Simulation summary

When Ga5P2As3 (I-4m2) (-2.4% biaxial strain parallel to (001), zero out-of-plane strain) is calculated with LDA, the mean NN distance is 2.342 angstrom, the shortest P–neighbor distance in the first coordination shell is 2.319 angstrom and the d_max from P to its first coordination shell is 2.319 angstrom.